* Rh8W, (110) film, thickness ≈ 11 Å, indexed as {100} in the underlying cubic cell, Pd substituted for the outermost Rh: HSE06 work function 4.6 eV
* Sn2Ti2Sc2N (001) (#139), 14.7 Å thick film: TASK work function 3.0 eV